First-principles data

Formula; Symmetry; Case; Method; Result
molybdenum; Im-3m; Ti-Cl pair (Ti on Mo's site and Cl on Mo's site), supercell of 108 sites, pair distance 2.60 Å, ideal sites 3.15 Å apart, 4 shared host neighbours; DFT-r2SCAN; "relaxation volume change ΔV_rel on pairing 0.8 Å³; largest displacement among the host lattice atoms 0.05 angstrom; q_Bader(Ti) 1.18 e; closest Ti-Mo contact 2.72 angstrom; off-center displacement of Ti 0.04 angstrom; q_Bader(Cl) -0.83 e"
ruthenium; P6_3/mmc; Cu-O pair (Cu on Ru's site and interstitial O), supercell of 96 sites, pair distance 3.10 Å, 2 shared host neighbours, O with 4 neighbouring Ru; DFT-r2SCAN; "relaxation volume change ΔV_rel on pairing 0.0 Å³; largest displacement among the host lattice atoms 0.38 angstrom; q_Bader(Cu) 0.05 e; closest Cu-Ru contact 2.64 angstrom; off-center displacement of Cu 0.01 angstrom; q_Bader(O) -0.96 e"
Cu; Fm-3m; Co-H pair (Co on Cu's site and interstitial H), 108-site supercell, 1.63 Å apart, sharing 3 host neighbours, H beside 3 Cu; DFT-r2SCAN; "relaxation volume change ΔV_rel on pairing 0.9 Å³; largest displacement among the host lattice atoms 0.10 angstrom; q_Bader(Co) 0.24 e; closest Co-Cu contact 2.48 angstrom; off-center displacement of Co 0.08 angstrom; q_Bader(H) -0.29 e"
cobalt; Fm-3m; C-H pair (interstitial C and interstitial H), pair at 4.98 Å in a cell of 108 lattice sites, no bridging host atoms, 6 Co in the first shell of C, 6 in that of H; DFT-r2SCAN; "relaxation volume change ΔV_rel on pairing 0.0 Å³; largest displacement among the host lattice atoms 0.11 angstrom; q_Bader(C) -0.95 e; closest C-Co contact 1.86 angstrom; q_Bader(H) -0.33 e; closest H-Co contact 1.79 angstrom"